Compound  Space group  Method  Bulk modulus B [GPa]
Ta3VCr8  P3m1  r2SCAN meta-GGA  255
Ti4GeC3 MAX phase  -  r2SCAN meta-GGA  201
trigonal Ag2 Hf1 Sc1 Sn2  P3m1  r2SCAN meta-GGA  93
tetragonal Al1 Cu1 La1 Si2  I-4m2  r2SCAN meta-GGA  97